monoclinic Ti<sub>8</sub>PtSn<sub>2</sub> [C2/m, no. 12] by DFT (r2SCAN) => field gradient Vzz (Pt) 34.4 ×10²¹ V/m², field gradient's asymmetry (Pt) 0.04
hexagonal SrMg<sub>2</sub>Pt<sub>3</sub> [P6/mmm, no. 191] by DFT (r2SCAN) => field gradient Vzz (Pt) -26.8 ×10²¹ V/m², field gradient's asymmetry (Pt) 0.77
tetragonal LaMg<sub>4</sub>Ir<sub>2</sub> [P4<sub>2</sub>/mnm, no. 136] by DFT (r2SCAN) => field gradient Vzz (La) -1.82 ×10²¹ V/m², field gradient's asymmetry (La) 0.52, quadrupole coupling size (La) 9.07 MHz, highest NQR line (La) 1.89 MHz
orthorhombic Sc<sub>3</sub>Pt<sub>2</sub>Zn<sub>9</sub> [Immm, no. 71] by DFT (r2SCAN) => field gradient Vzz (Pt) -16.2 ×10²¹ V/m², field gradient's asymmetry (Pt) 0.83